Computed values

Task: estimate the HISS result for Sb on Ge's site next to a vacancy of Ge in diamond-cubic Ge (space group Fd-3m) (net spin 1 μB at charge -2 and 0 μB at charge -3) (remark: such values missed their lab check).
Answer: E_rel (q = -2, from the q = -3 geometry) 0.09 eV, HR factor, q = -2, starting at the q = -3 geometry 7.9, effective phonon energy at charge -2, -2/-3 configuration coordinate 11 meV, E_rel (q = -3, from the q = -2 geometry) 0.12 eV, HR factor, q = -3, starting at the q = -2 geometry 9.9 and effective phonon energy at charge -3, -2/-3 configuration coordinate 12 meV

Q: What does r2SCAN give for an aluminum-on-silicon substitution (AlSi) in sinoite (Si2N2O) (net spin 1 μB at charge 0 and 0 μB at charge -1) (remark: from an extrapolated curve; such values missed their lab check)?
A: The E_rel (q = 0, from the q = -1 geometry) is 0.34 eV and the HR factor, q = 0, starting at the q = -1 geometry is 4.3.

Task: estimate the HSE06 result for Cu on In's site in bixbyite In2O3 (space group Ia-3) (on the In site with 6 O neighbours at a mean 2.18 Å, net spin 3 μB at charge +1 and 2 μB at charge 0) (remark: the spin is unsure; from an extrapolated curve; such values missed their lab check).
Answer: E_rel (q = +1, from the q = 0 geometry) 0.68 eV and HR factor, q = +1, starting at the q = 0 geometry 22

Task: estimate the r2SCAN result for a rhodium-on-silicon substitution (RhSi) in beta-Si3N4 (net spin 1 μB at charge -2 and 0 μB at charge -3, in a metastable form at charge -2) (remark: one charge is never the lowest (negative U); the spin is unsure; a lower electronic state was found; such values missed their lab check).
Answer: E_rel (q = -2, from the q = -3 geometry) 1.69 eV and E_rel (q = -3, from the q = -2 geometry) 1.26 eV

Task: estimate the r2SCAN result for a beryllium-on-hafnium substitution (BeHf) in m-HfO2 (net spin 0 μB at charge 0 and 1 μB at charge -1, in a metastable form at charge -1) (remark: it has rearranged away from the named sites; the same atoms are lower as another defect; one charge is never the lowest (negative U); from an extrapolated curve; such values missed their lab check).
Answer: E_rel (q = 0, from the q = -1 geometry) 2.05 eV

Q: What does DD-r2SCAN give for Pd on Zn's site in wurtzite ZnO (space group P63mc) (net spin 2 μB at charge 0 and 1 μB at charge -1) (remark: such values missed their lab check)?
A: The E_rel (q = 0, from the q = -1 geometry) is 1.15 eV, the HR factor, q = 0, starting at the q = -1 geometry is 37, the effective phonon energy at charge 0, 0/-1 configuration coordinate is 28 meV, the E_rel (q = -1, from the q = 0 geometry) is 1.01 eV, the HR factor, q = -1, starting at the q = 0 geometry is 44 and the effective phonon energy at charge -1, 0/-1 configuration coordinate is 20 meV.

Task: estimate the DD-r2SCAN result for the boron interstitial (B_i) in zinc-blende SiGe (space group F-43m) (an ordered alloy, net spin 1 μB at charge 0 and 0 μB at charge -1, in a metastable form at charge -1) (remark: one charge is never the lowest (negative U); a lower electronic state was found; such values missed their lab check).
Answer: E_rel (q = 0, from the q = -1 geometry) 0.26 eV, HR factor, q = 0, starting at the q = -1 geometry 24, effective phonon energy at charge 0, 0/-1 configuration coordinate 11 meV, E_rel (q = -1, from the q = 0 geometry) 0.27 eV, HR factor, q = -1, starting at the q = 0 geometry 18 and effective phonon energy at charge -1, 0/-1 configuration coordinate 15 meV

Q: What does HISS give for Ir on In's site in zinc-blende InP (space group F-43m) (net spin 1 μB at charge +1 and 2 μB at charge 0) (remark: the spin is unsure; such values missed their lab check)?
A: The E_rel (q = +1, from the q = 0 geometry) is 0.21 eV, the HR factor, q = +1, starting at the q = 0 geometry is 13, the effective phonon energy at charge +1, +1/0 configuration coordinate is 15 meV, the E_rel (q = 0, from the q = +1 geometry) is 0.21 eV, the HR factor, q = 0, starting at the q = +1 geometry is 13 and the effective phonon energy at charge 0, +1/0 configuration coordinate is 15 meV.

Q: What does HISS give for Bi on Si's site next to Zn on Si's site in diamond cubic Si (space group Fd-3m) (net spin 1 μB at charge 0 and 0 μB at charge -1) (remark: such values missed their lab check)?
A: The E_rel (q = 0, from the q = -1 geometry) is 0.14 eV, the HR factor, q = 0, starting at the q = -1 geometry is 6.3, the effective phonon energy at charge 0, 0/-1 configuration coordinate is 23 meV, the E_rel (q = -1, from the q = 0 geometry) is 0.19 eV, the HR factor, q = -1, starting at the q = 0 geometry is 6.9 and the effective phonon energy at charge -1, 0/-1 configuration coordinate is 27 meV.

Q: What does HSE06 give for an oxygen–hydrogen defect pair (O_i–H_i) in α-quartz SiO2 (net spin 1 μB at charge 0 and 0 μB at charge -1, in a metastable form at charge -1) (remark: such values missed their lab check)?
A: The E_rel (q = 0, from the q = -1 geometry) is 1.79 eV, the HR factor, q = 0, starting at the q = -1 geometry is 44, the effective phonon energy at charge 0, 0/-1 configuration coordinate is 35 meV, the E_rel (q = -1, from the q = 0 geometry) is 2.28 eV, the HR factor, q = -1, starting at the q = 0 geometry is 49 and the effective phonon energy at charge -1, 0/-1 configuration coordinate is 42 meV.

Task: estimate the HISS result for interstitial Ir in 4H-SiC (space group P63mc) (net spin 0 μB at charge +1 and 1 μB at charge 0) (remark: such values missed their lab check).
Answer: E_rel (q = +1, from the q = 0 geometry) 0.83 eV, HR factor, q = +1, starting at the q = 0 geometry 28, effective phonon energy at charge +1, +1/0 configuration coordinate 27 meV, E_rel (q = 0, from the q = +1 geometry) 0.57 eV, HR factor, q = 0, starting at the q = +1 geometry 19 and effective phonon energy at charge 0, +1/0 configuration coordinate 27 meV

Task: estimate the r2SCAN result for a boron-site vacancy (VB) in cubic BAs (space group F-43m) (net spin 1 μB at charge -2 and 0 μB at charge -3) (remark: such values missed their lab check).
Answer: E_rel (q = -2, from the q = -3 geometry) 0.09 eV, HR factor, q = -2, starting at the q = -3 geometry 3.7, effective phonon energy at charge -2, -2/-3 configuration coordinate 23 meV, E_rel (q = -3, from the q = -2 geometry) 0.09 eV, HR factor, q = -3, starting at the q = -2 geometry 3.9 and effective phonon energy at charge -3, -2/-3 configuration coordinate 23 meV

Task: estimate the HISS result for a vacancy–germanium defect pair (VC–GeC) in diamond (C) (net spin 1 μB at charge +1 and 2 μB at charge 0) (remark: such values missed their lab check).
Answer: E_rel (q = +1, from the q = 0 geometry) 0.07 eV, HR factor, q = +1, starting at the q = 0 geometry 1.2, effective phonon energy at charge +1, +1/0 configuration coordinate 59 meV, E_rel (q = 0, from the q = +1 geometry) 0.08 eV, HR factor, q = 0, starting at the q = +1 geometry 1.2 and effective phonon energy at charge 0, +1/0 configuration coordinate 63 meV

Q: What does DD-r2SCAN give for a vacancy–yttrium defect pair (VAl–YAl) in 2H-AlN (net spin 2 μB at charge -1 and 1 μB at charge -2, in a metastable form at charge -2) (remark: such values missed their lab check)?
A: The E_rel (q = -1, from the q = -2 geometry) is 0.82 eV, the HR factor, q = -1, starting at the q = -2 geometry is 15, the effective phonon energy at charge -1, -1/-2 configuration coordinate is 46 meV, the E_rel (q = -2, from the q = -1 geometry) is 0.86 eV, the HR factor, q = -2, starting at the q = -1 geometry is 16 and the effective phonon energy at charge -2, -1/-2 configuration coordinate is 45 meV.

Q: What does DD-r2SCAN give for a platinum-on-gallium substitution (PtGa) in hexagonal GaN (net spin 1 μB at charge +2 and 2 μB at charge +1) (remark: such values missed their lab check)?
A: The E_rel (q = +2, from the q = +1 geometry) is 0.50 eV, the HR factor, q = +2, starting at the q = +1 geometry is 14, the effective phonon energy at charge +2, +2/+1 configuration coordinate is 28 meV, the E_rel (q = +1, from the q = +2 geometry) is 0.56 eV, the HR factor, q = +1, starting at the q = +2 geometry is 16 and the effective phonon energy at charge +1, +2/+1 configuration coordinate is 30 meV.

Q: What does DD-r2SCAN give for a phosphorus-on-silicon substitution (PSi) in zircon-type HfSiO4 (net spin 0 μB at charge -1 and 1 μB at charge -2) (remark: it has rearranged away from the named sites; one charge is never the lowest (negative U); from an extrapolated curve; such values missed their lab check)?
A: The E_rel (q = -2, from the q = -1 geometry) is 2.28 eV and the HR factor, q = -2, starting at the q = -1 geometry is 51.

Task: estimate the HISS result for the hydrogen interstitial (H_i) in HfZrO4 (space group Pc) (net spin 0 μB at charge +1 and 1 μB at charge 0) (remark: one charge is never the lowest (negative U); such values missed their lab check).
Answer: E_rel (q = +1, from the q = 0 geometry) 1.21 eV, HR factor, q = +1, starting at the q = 0 geometry 22, effective phonon energy at charge +1, +1/0 configuration coordinate 50 meV and effective phonon energy at charge 0, +1/0 configuration coordinate 46 meV

Task: estimate the r2SCAN result for the carbon interstitial (C_i) in α-Al2O3 (net spin 0 μB at charge +2 and 1 μB at charge +1, in a metastable form at charge +2) (remark: the same atoms are lower as another defect; one charge is never the lowest (negative U); such values missed their lab check).
Answer: E_rel (q = +2, from the q = +1 geometry) 1.77 eV, HR factor, q = +2, starting at the q = +1 geometry 24, effective phonon energy at charge +2, +2/+1 configuration coordinate 69 meV, effective phonon energy at charge +1, +2/+1 configuration coordinate 58 meV and PL FWHM (0 K, hole capture, initial charge +1) 0.59 eV

Task: estimate the HSE06 result for a chromium-on-gallium substitution (CrGa) in beta-Ga2O3 (on the Ga site with 4 O neighbours at a mean 1.84 Å, net spin 0 μB at charge +3 and 1 μB at charge +2) (remark: such values missed their lab check).
Answer: E_rel (q = +3, from the q = +2 geometry) 1.11 eV, HR factor, q = +3, starting at the q = +2 geometry 24, effective phonon energy at charge +3, +3/+2 configuration coordinate 39 meV, E_rel (q = +2, from the q = +3 geometry) 1.18 eV, HR factor, q = +2, starting at the q = +3 geometry 26 and effective phonon energy at charge +2, +3/+2 configuration coordinate 40 meV